Calculated properties

crystal; system; functional; remark; result
H-terminated InN(0001)-(2×2) with N adatoms; "reaction Zn(C2H5)2(g) + H* → ZnC2H5* + C2H6(g) (exchange with a surface group; the molecule's C atom bonds to the surface group's H atom, and the rest of the molecule stays on the surface) at a surface N adatom, 1.30 nm² cell"; rev-vdW-DF2//r2SCAN+rVV10; not checked against measurements; "ΔE_ads before reaction (negative if bound) -0.63 eV; ΔE_rxn from the separated reactants to the separated products -0.90 eV; energy of the adsorbed products relative to the separated reactants, before desorption -1.16 eV; desorption energy of the gas-phase product 0.26 eV"
hydroxylated α-cristobalite SiO₂(101) (single silanols, 4.9 OH/nm²); "reaction B-O-H* + AlMe3 → B-O-AlMe2* + CH4 (next cycle's ligand exchange; following O-H* + BCl3 → O-BCl2* + HCl and then O-BCl2* + H2O → O-BCl(OH)* + HCl and then O-BCl(OH)* + H2O → O-B(OH)2* + HCl; the grafted B is bonded to one O of the surface), 1.63 nm² cell"; r2SCAN+rVV10; not checked against measurements; pre-reaction adsorption energy (negative = energetically favorable) -1.14 eV
Ge(110), with one H on each top Ge atom; etch step (*Ge)(*GeH)2Ge• + Br2(g) → (*Ge)(*GeH)2GeBr + Br(g) (the dangling bond taking Br from Br2), 1.36 nm² cell; r2SCAN+rVV10; "not checked against measurements; without the halogen atom's spin-orbit coupling"; "energy of adsorption before reaction (negative = favourable) -0.48 eV; ΔE (separated reactants → separated products) -1.12 eV; reaction energy before product desorption (relative to isolated reactants) -1.78 eV"
bare 4H-SiC(11-20); etch step CF3I(g) → CF2 (near the surface, with no covalent bond to it) + F (on 1 Si) + I (on 1 C and 1 Si) (CF3I breaking its C-I bond), 1.07 nm² cell; HSE06-D3(BJ)//r2SCAN+rVV10; not checked against measurements; "adsorption energy of the reactant in the initial state, negative when bound -1.16 eV; reaction energy ΔE_r from the isolated reactants to the product -1.64 eV"
Si(110), with one H on each top Si atom; etch step Br2(g) → Br (held as an anion, near the surface but with no covalent bond to it) + Br (on a further Si and its neighbour Si), with the surface's Si-Si parted (the first reaction of Br2 near the Si-Si chain bond of (*Si)(*SiH)2SiBr), 1.25 nm² cell; HSE06-D3(BJ)//r2SCAN+rVV10; not checked against measurements; "energy of adsorption before reaction (negative = favourable) -0.36 eV; energy of the product state with respect to the non-interacting reactants 0.17 eV"
hydroxylated wurtzite-phase ZnO(0001) surface, with 5.6 bridging OH per nm²; reaction O-H* + InCl3 → O-InCl2* + HCl (first ligand exchange), 1.08 nm² cell; rev-vdW-DF2//r2SCAN+rVV10; "not checked against measurements; includes a rearrangement of the surface; the polar slab has an unscreened field"; pre-reaction adsorption energy (negative = energetically favorable) -2.63 eV
clean (0001) surface of Co; reaction Cu(acac)2 → Cu(acac)* + acac* (dissociative adsorption), 0.84 nm² cell; r2SCAN+rVV10; "not checked against measurements; a bond of the adsorbed molecule has already changed"; ΔE_ads before reaction (negative if bound) -2.45 eV
hydroxylated monoclinic HfO2(-111), with 2.3 terminal OH and 2.3 bridging OH per nm²; "reaction O-ZrCl3* + H2O → O-ZrCl2(OH)* + HCl (co-reactant's ligand exchange; following O-H* + ZrCl4 → O-ZrCl3* + HCl; the grafted Zr is bonded to two O and one OH of the surface), 1.31 nm² cell"; RPBE//r2SCAN+rVV10; not checked against measurements; "pre-reaction adsorption energy (negative = energetically favorable) -0.75 eV; ΔE_rxn (separated reactants → separated products) 0.34 eV; energy of reaction ΔE_r at the most favourable site studied (reactants and products both separated) -0.03 eV; reaction energy ΔE_r before product desorption, referenced to the separated reactants 0.38 eV; E_des of the gas-phase product -0.04 eV"
adsorbate-free amorphous InGaZnO₄; "etch step *GaCl + *O + HCl(g) → *GaCl-Cl + *O-H (HCl splitting its H-Cl bond; once the site has reacted with 1 HCl), at a site with one Ga that starts bonded to O at 1.82, O at 1.85, O at 1.87 and Cl at 2.14 Å, 1.16 nm² cell"; rev-vdW-DF2//r2SCAN+rVV10; "not checked against measurements; one patch of a glass that a learned potential made"; energy of adsorption before reaction (negative = favourable) -0.68 eV
β-Si3N4(0001) with 6.0 F and 6.0 NH per nm²; "etch step (*N)SiF3 + Cl(g) → *N• + SiClF3(g) (Cl• breaking the last Si-N back bond, from the Si side; once the site has reacted with 2 HF), 1.50 nm² cell"; HSE06-D3(BJ)//r2SCAN+rVV10; "not checked against measurements; without the halogen atom's spin-orbit coupling"; "adsorption energy of the reactant in the initial state, negative when bound -0.46 eV; ΔE_rxn (separated reactants → separated products) 0.20 eV; ΔE from separated reactants to adsorbed products, prior to desorption -0.20 eV"
clean (0001) surface of the α polymorph of Al₂O₃; reaction BCl3 → BCl2* + Cl* (dissociative adsorption), 1.37 nm² cell; ωB97M-V//r2SCAN+rVV10; not checked against measurements; ΔE_ads before reaction (negative if bound) -2.09 eV
clean Si₀.₅Ge₀.₅(100)-p(2×2) with buckled dimers; etch step CH3Cl(g) → CH3 (on 1 Ge) + Cl (on 1 Si) (CH3Cl breaking its C-Cl bond), 1.22 nm² cell; HSE06-D3(BJ)//r2SCAN+rVV10; "not checked against measurements; one random arrangement of the alloy"; "energy of adsorption before reaction (negative = favourable) -0.66 eV; energy of the product state with respect to the non-interacting reactants -2.78 eV"
sixfold-coordinated site on ScF₃(100); ligand transfer F* + AlCl(CH3)2 → Cl* + AlF(CH3)2, which hands Cl to a top Sc atom (originally bonded to 6 F), 1.62 nm² cell; HSE06-D3(BJ)//r2SCAN+rVV10; not checked against measurements; "adsorption energy of the reactant in the initial state, negative when bound -2.24 eV; ΔE_rxn (separated reactants → separated products) -0.10 eV; ΔE from separated reactants to adsorbed products, prior to desorption -2.58 eV; desorption energy of the volatile product 2.48 eV"
(100) LiF; ligand transfer F* + BF2Cl → Cl* + BF3, which hands Cl to a top Li atom (originally bonded to 5 F), 1.18 nm² cell; r2SCAN+rVV10; not checked against measurements; "adsorption energy of the reactant in the initial state, negative when bound -1.01 eV; ΔE from separated reactants to adsorbed products, prior to desorption 0.30 eV; ΔE_rxn (separated reactants → separated products, lowest-energy surface configuration found) -0.35 eV"
bare GaAs(110); "etch step *GaCl + HCl(g) → *GaCl-Cl + H (on 1 As), where Cl is shared with Ga (HCl splitting its H-Cl bond; once the site has reacted with 1 HCl), 1.35 nm² cell"; RPBE//r2SCAN+rVV10; not checked against measurements; "energy of adsorption before reaction (negative = favourable) -0.16 eV; energy of the product state with respect to the non-interacting reactants -0.01 eV"
β-Ga₂O₃(010) covered by 2.9 terminal F and 8.7 bridging F atoms per nm²; etch step *GaF2 + HCl(g) → *GaF2-Cl + H (on 1 O) (HCl splitting its H-Cl bond), at a site with one Ga that starts bonded to F at 1.75, F at 1.99, O at 1.87, O at 1.87 and O at 2.05 Å, 1.37 nm² cell; RPBE//r2SCAN+rVV10; "not checked against measurements; the surface is metastable, as it has a lower form"; "energy of adsorption before reaction (negative = favourable) -0.01 eV; energy of the product state with respect to the non-interacting reactants 0.07 eV"
otherwise pristine mixed-dimer GaP(001)(2×4); "reaction AsH2C(CH3)3(g) + CH3* → AsHC(CH3)3* + CH4(g) (exchange with a surface group; the molecule's H atom bonds to the surface group's C atom, and the rest of the molecule stays on the surface) at a surface Ga atom, a neighbouring P bears H, 2.36 nm² cell"; HSE06-D3(BJ)//r2SCAN+rVV10; not checked against measurements; "pre-reaction adsorption energy (negative = energetically favorable) -1.20 eV; ΔE_rxn (separated reactants → separated products) -1.37 eV; reaction energy ΔE_r before product desorption, referenced to the separated reactants -1.53 eV; E_des of the gas-phase product 0.16 eV"
hydrogen-passivated (2×1) reconstruction of the germanium (001) surface, outside the reaction site; "reaction Ge2H6(g) → GeH3* + GeH3* (dissociative adsorption; GeH3 goes to the Ge atom and GeH3 to the P atom) at the two atoms of one dimer (bare Ge and bare P), 2.56 nm² cell"; rev-vdW-DF2//r2SCAN+rVV10; not checked against measurements; "ΔE_ads before reaction (negative if bound) -0.31 eV; overall reaction energy, from the separated reactants to the product -0.64 eV"
clean (110) face of AlSb; "reaction H2S(g) → SH* + H* (dissociative adsorption; SH goes to the Al atom and H to the Sb atom) at two bonded surface atoms (bare Al and bare Sb), 1.61 nm² cell"; RPBE//r2SCAN+rVV10; not checked against measurements; "ΔE_ads before reaction (negative if bound) -0.45 eV; overall reaction energy, from the separated reactants to the product -0.30 eV"
H-covered Ge(001)-2×1; "reaction Ga(CH3)3(g) + H* → Ga(CH3)2* + CH4(g) (exchange with a surface group; the two bonds swap partners) at a surface Sn atom next to Ge, 2.56 nm² cell"; HSE06-D3(BJ)//r2SCAN+rVV10; not checked against measurements; "ΔE_ads before reaction (negative if bound) -0.65 eV; ΔE_rxn from the separated reactants to the separated products -1.40 eV; energy of the adsorbed products relative to the separated reactants, before desorption -1.55 eV; desorption energy of the gas-phase product 0.15 eV"
clean InSb(110); "reaction Al(CH3)3(g) → Al(CH3)2* + CH3* (dissociative adsorption; Al(CH3)2 goes to the Sb atom and CH3 to the In atom) at two bonded surface atoms (bare In and bare Sb), 1.80 nm² cell"; ωB97M-V//r2SCAN+rVV10; not checked against measurements; "ΔE_ads before reaction (negative if bound) -0.81 eV; overall reaction energy, from the separated reactants to the product -0.90 eV"
fluorinated (1̄11) facet of m-ZrO₂ carrying 18.0 F per square nanometre; ligand transfer F* + SiHCl(CH3)2 → H* + SiFCl(CH3)2, which hands H to a top Zr atom (originally bonded to 5 F and 3 O), 1.33 nm² cell; HSE06-D3(BJ)//r2SCAN+rVV10; "not checked against measurements; the starting site has a lower form; the surface is metastable, as it has a lower form"; "adsorption energy of the reactant in the initial state, negative when bound -0.76 eV; ΔE from separated reactants to adsorbed products, prior to desorption 0.00 eV; ΔE_rxn (separated reactants → separated products, lowest-energy surface configuration found) 0.26 eV"
diamond(100)-(2×1), with one F on each dimer atom; etch step (*C)2(*CF)CF + HF(g) → (*C)2CF2 + *CHF (HF breaking the C-C dimer bond), 1.01 nm² cell; HSE06-D3(BJ)//r2SCAN+rVV10 with a CCSD(T) cluster correction; not checked against measurements; "energy of adsorption before reaction (negative = favourable) -0.06 eV; energy of the product state with respect to the non-interacting reactants 5.81 eV"
clean (111) surface of Al; reaction SiH3(NiPr2) → SiH3* + NiPr2* (dissociative adsorption), 1.10 nm² cell; RPBE//r2SCAN+rVV10; not checked against measurements; "ΔE_ads before reaction (negative if bound) 0.18 eV; overall reaction energy, from the separated reactants to the product 1.28 eV; reaction energy at the most stable site found, from separated reactants to product 0.59 eV"